Computed values

compound  space group  system  measured  theory  remark  result
InK3Br4(100)  I4/mmm, no. 139  9.8 Å film  -  HSE03  -  ionization potential 5.05 eV
Mn2SnF6  P-31m  (11-20) surface, 11.1 Å film  -  PBEsol  -  net magnetic moment 1.11 μB per atom
TaNiSi  P-62m  -  -  r²SCAN  -  density of states within about 0.4 eV of the Fermi level 0.634 states/eV per atom
CuYP  -  film, in (11-20) orientation,, about 8 Å thick (on the ordered crystal's own axes), with Co for the outermost Cu  -  r²SCAN  -  density of states within about 0.2 eV of the Fermi level 0.351 states/eV per atom; spin polarisation near the Fermi level -43.21 %; largest spin moment on one atom 1.534 μB
NiCo2Fe2  I4mm, no. 107  -  -  PBEsol  -  volume 10.7 Å³ per atom
Al8LaCa3  R3m, no. 160  -  -  r²SCAN  -  formation energy -0.41 eV per atom
SbAs3Te6  P2_1/m, no. 11  silicon on the arsenic site (SiAs) (site 1 of 3), 1 in 12  -  HSE06+D3(BJ)  -  computed widest gap near the Fermi level 0.267 eV; computed gap between filled and empty levels 0.000 eV
HgRb2GeSe4  I-4, no. 82  -  -  PET-OMat-S (machine-learned potential)  -  formation energy -0.70 eV per atom
Pt2Co(110)  I4/mmm, no. 139  7.6 Å film  -  r²SCAN  -  surface energy 2.23 J/m²
Pt2Ta2HfS10  P-1, no. 2  chlorine on the sulfur site (ClS) (next to 1 Hf and 2 Ta), 1 in 20  -  r²SCAN+D3(BJ)  -  lattice constant a 3.500 Å; lattice constant b 6.747 Å; lattice constant c 13.23 Å; mean distance from the doped site to its 3 nearest neighbours 2.676 Å; change in volume per atom 0.084 %
Sr3Ca2Al5Sn  P-6m2  neutral Ca vacancy, 33-atom cell, from the pure elements  -  PBEsol  -  formation energy 1.45 eV
RhRu5Ta6  C2/m, no. 12  -  -  r²SCAN+SOC  doubtful: it includes the strain energy of another functional's geometry  formation energy -0.43 eV per atom
UPt2Si2  Fmmm  Nb substituting for U, 1 in 6  -  PBEsol  doubtful: the moment doesn't fit the electron count, so bands are partly filled on this k-mesh  net spin moment of the cell 2.332 μB; largest spin moment on one atom 1.991 μB
VScP2O8  C2/m, no. 12  -  -  r²SCAN  -  largest spin moment on one atom 1.869 μB
Si9C  I-4, no. 82  neutral missing silicon atom (VSi) (site 1 of 3), 30-atom cell  -  DD-r²SCANH  -  computed widest gap near the Fermi level 0.283 eV; computed gap between filled and empty levels 0.283 eV
K2PdF3Cl  Amm2  Ag substituting for Pd, 1 in 4  -  WC  doubtful: it includes the strain energy of another functional's geometry  substitution energy 0.65 eV
Mg4IrCu  P4/mmm  neutral C interstitial, 24-atom cell, from the pure elements  -  optB88-vdW  doubtful: it includes the strain energy of another functional's geometry  formation energy 1.97 eV
ordered Hf1.5Zr0.5Co(110)  Pmc2_1, no. 26  7.6 Å film  -  PET-OMat-S (machine-learned potential)  -  surface energy 1.83 J/m²
WPd8  I4/mmm  -  -  r²SCAN  -  density 12.79 g/cm³; mean distance to the nearest neighbour 2.695 Å; lattice constant a 8.274 Å; lattice constant c 3.926 Å; mean distance from Pd to its 12 nearest neighbours 2.770 Å
Pt4CoFe5  Pmmm, no. 47  -  -  HSE06  doubtful: the cells may be in different spin or electronic states, so their differences needn't come from the stated change  density of states within about 0.4 eV of the Fermi level 0.383 states/eV per atom; spin polarisation near the Fermi level -53.44 %
Nb2TaC2(11-20)  R-3m, no. 166  9.4 Å film  -  r²SCAN  -  density of states within about 0.2 eV of the Fermi level 0.594 states/eV per atom
Ti2Rh  I4/mmm  Sn substituting for Ti, 1 in 18  -  PET-MAD-S 1.6 (machine-learned potential)  -  substitution energy 0.60 eV
SrY2O4 (strontium yttrium oxide)  Cmcm, no. 63  -  -  r²SCAN  -  lattice constant a 3.363 Å; lattice constant b 11.15 Å; lattice constant c 11.10 Å
Pd3Fe  P6_3/mmc, no. 194  -  Pd3Fe (ordered, Pm-3m): ordered moment 3.1 μB (for Fe)  r²SCAN  -  density of states within about 0.4 eV of the Fermi level 0.652 states/eV per atom; spin polarisation near the Fermi level -40.09 %; largest spin moment on one atom 3.568 μB
Cs2AgPbCl6  Fm-3m  -  -  LDA  -  volume 28.3 Å³ per atom
Y6Ge2Se3S  P-1  neutral Ge vacancy, 36-atom cell  -  r²SCAN  -  mean outward shift of the defect site's first shell of neighbours 0.051 Å; largest shift of a host atom 0.073 Å
Al2PtCa(11-20)  R3m, no. 160  10.8 Å film  -  MS0  doubtful: it includes the strain energy of another functional's geometry  surface energy 1.23 J/m²
ordered Hf0.25Zr0.5Ti0.25N(010)  C2/m, no. 12  4.7 Å film  -  PBEsol  -  density of states within about 0.2 eV of the Fermi level 0.627 states/eV per atom
CdPb3SSe3  P1, no. 1  neutral interstitial hydrogen atom (H_i), 32-atom cell  -  r²SCAN  -  largest shift of a host atom 0.466 Å
ordered IrAl0.5Ga0.5O4  Imm2, no. 44  -  -  TM  doubtful: it includes the strain energy of another functional's geometry  formation energy -1.50 eV per atom
ordered Sn0.25Ge0.75Se0.75Te0.25  R3m, no. 160  -  -  r²SCAN  -  volume 25.9 Å³ per atom
monoclinic ZrO2  P21/c  W substituting for Zr, 1 in 8  -  AM05  -  net spin moment of the cell 1.999 μB